When rutile TiO2 codoped with 1 Al_Ti and 1 F_O per 8 f.u. ((110) epilayer commensurately strained on MoO2, most stable atomic arrangement identified, sp. gr. P1) is calculated with DFT (PBEsol) (remark: not checked against measurements), the minimum Γ-point optical phonon wavenumber (24-atom cell, without LO/TO splitting) is 82 1/cm and the highest optic-mode wavenumber at the Brillouin-zone centre (cell of 24 atoms, LO–TO splitting omitted) is 813 1/cm.

When an O vacancy whose neighbors include 2 N in place of 2 O, near the interface of a-HfO2 on a-In2O3 (0.6 Å into the a-In2O3 from interface 1) is calculated with hybrid DFT (HSE06) (remark: one site in one model), the net spin moment, q = -1 is 1 μ_B and the largest Hirshfeld-projected spin on any one atom, an N atom, charge state -1 is 0.82 μ_B.

We ran ωB97M-V//ωB97X-D3(BJ) on the gas-phase dissociation GeMeF → GeF + CH3 (remark: not checked against measurements) and found that its ΔE_diss(0 K) is 2.78 eV.

We ran rev-vdW-DF2 on r2SCAN+rVV10 geometries on one He atom in amorphous Si28B24N54C8H10 cell representing SiBCN with 8 at.% H (most stable location in one simulation box, center-to-nearest-atom distance in undisturbed glass: 3 Å, shortest contact: He···H 3.01 Å) (remark: not checked against measurements; the glass is a bond-switching model) and found that its solution energy E_sol (gas-phase reference, negative = bound) is -0.06 eV.

When the gas-phase reaction TiEt4 → TiHEt3 + C2H4 is calculated with r2SCAN-D4//PBE0-D3(BJ) (remark: not checked against measurements), the ΔH_rxn at 298 K is 141.7 kJ mol⁻¹.

We ran ωB97M-V//ωB97X-D3(BJ) on the gas-phase dissociation GaMe2(dmp)⁺ → GaMe2⁺ + dmp (dmp: 3-dimethylaminopropyl) (remark: not checked against measurements) and found that its D(0 K) is 2.40 eV.

When Nb at a substitutional site in Si (using elemental reference phases for the atomic chemical potentials) is calculated with hybrid DFT (HSE06) (remark: a hybrid suits this metal reservoir poorly; not checked against measurements), the formation energy with the Fermi level at midgap is 3.23 eV, the stable charge state q at midgap EF is 0.00 e, the E_form at the VBM (q = +1) is 2.89 eV, the E_form at the VBM (q = 0) is 3.23 eV and the E_form at the VBM (q = -1) is 3.91 eV.

When an isolated pair of neutral Te and Hf atoms (lowest electronic state found, spin-unrestricted) is calculated with scalar-relativistic Hartree-Fock (remark: unlike r2SCAN's), the net number of unpaired spins at a separation of 0.4 Å is 4, the net number of unpaired spins at a separation of 0.5 Å is 2, the net number of unpaired spins at a separation of 1 Å is 2, the net number of unpaired spins at a separation of 1.2 Å is 4 and the net number of unpaired spins at a separation of 1.5 Å is 4.